{"compound": "monoclinic C16H8Br2O4", "space_group": "No. 15", "method": "r²SCAN+rVV10 shifted to the HSE06 gap", "lowest photon energy with direct absorption coefficient α_dir ≥ 1 μm⁻¹ [eV]": 4.36, "computed energy difference ΔE (absorption onset minus band gap) [eV]": 0.01, "lowest photon energy with direct absorption coefficient α_dir ≥ 10 μm⁻¹ [eV]": 4.69, "coefficient of direct absorption for 589 nm light [per μm]": 0.00, "ideal solar cell efficiency η (thickness L = 0.5 μm, direct absorption) [%]": 0.0}
{"compound": "ThHSI", "space_group": "R3m", "method": "r²SCAN+rVV10 shifted to the HSE06 gap", "lowest photon energy with direct absorption coefficient α_dir ≥ 1 μm⁻¹ [eV]": 4.27, "computed energy difference ΔE (absorption onset minus band gap) [eV]": 0.17, "lowest photon energy with direct absorption coefficient α_dir ≥ 10 μm⁻¹ [eV]": 4.38, "coefficient of direct absorption for 589 nm light [per μm]": 0.00, "ideal solar cell efficiency η (thickness L = 0.5 μm, direct absorption) [%]": 0.0}
{"compound": "orthorhombic SrTlPS4", "space_group": "No. 62", "method": "r²SCAN+rVV10 shifted to the HSE06 gap", "lowest photon energy with direct absorption coefficient α_dir ≥ 1 μm⁻¹ [eV]": 3.36, "computed energy difference ΔE (absorption onset minus band gap) [eV]": 0.50, "lowest photon energy with direct absorption coefficient α_dir ≥ 10 μm⁻¹ [eV]": 4.05, "coefficient of direct absorption for 589 nm light [per μm]": 0.00, "ideal solar cell efficiency η (thickness L = 0.5 μm, direct absorption) [%]": 2.2}
{"compound": "C12H12BrP", "space_group": "C2/m", "method": "r²SCAN+rVV10 shifted to the HSE06 gap", "lowest photon energy with direct absorption coefficient α_dir ≥ 1 μm⁻¹ [eV]": 4.01, "computed energy difference ΔE (absorption onset minus band gap) [eV]": 0.03, "lowest photon energy with direct absorption coefficient α_dir ≥ 10 μm⁻¹ [eV]": 4.44, "coefficient of direct absorption for 589 nm light [per μm]": 0.00, "ideal solar cell efficiency η (thickness L = 0.5 μm, direct absorption) [%]": 0.0}
{"compound": "trigonal GaTlSiF6", "space_group": "No. 156", "method": "r²SCAN shifted to the HSE06 gap+SOC", "lowest photon energy with direct absorption coefficient α_dir ≥ 1 μm⁻¹ [eV]": 5.40, "computed energy difference ΔE (absorption onset minus band gap) [eV]": 0.02, "lowest photon energy with direct absorption coefficient α_dir ≥ 10 μm⁻¹ [eV]": 5.55, "coefficient of direct absorption for 589 nm light [per μm]": 0.00, "ideal solar cell efficiency η (thickness L = 0.5 μm, direct absorption) [%]": 0.0}
{"compound": "monoclinic Na2KCsI4", "space_group": "No. 10", "method": "r²SCAN shifted to the HSE06 gap+SOC", "lowest photon energy with direct absorption coefficient α_dir ≥ 1 μm⁻¹ [eV]": 4.40, "computed energy difference ΔE (absorption onset minus band gap) [eV]": 0.05, "lowest photon energy with direct absorption coefficient α_dir ≥ 10 μm⁻¹ [eV]": 5.44, "coefficient of direct absorption for 589 nm light [per μm]": 0.00, "ideal solar cell efficiency η (thickness L = 0.5 μm, direct absorption) [%]": 0.0}
{"compound": "orthorhombic Y2Ba3O6", "space_group": "No. 55", "method": "r²SCAN shifted to the HSE06 gap", "lowest photon energy with direct absorption coefficient α_dir ≥ 1 μm⁻¹ [eV]": 4.91, "computed energy difference ΔE (absorption onset minus band gap) [eV]": 0.91, "lowest photon energy with direct absorption coefficient α_dir ≥ 10 μm⁻¹ [eV]": 5.29, "coefficient of direct absorption for 589 nm light [per μm]": 0.00, "ideal solar cell efficiency η (thickness L = 0.5 μm, direct absorption) [%]": 0.0}
{"compound": "MnSiO3", "space_group": "Pbcn", "method": "r²SCAN+U shifted to the HSE06 gap", "lowest photon energy with direct absorption coefficient α_dir ≥ 1 μm⁻¹ [eV]": 5.28, "computed energy difference ΔE (absorption onset minus band gap) [eV]": 1.09, "lowest photon energy with direct absorption coefficient α_dir ≥ 10 μm⁻¹ [eV]": 7.06, "coefficient of direct absorption for 589 nm light [per μm]": 0.00, "ideal solar cell efficiency η (thickness L = 0.5 μm, direct absorption) [%]": 0.0}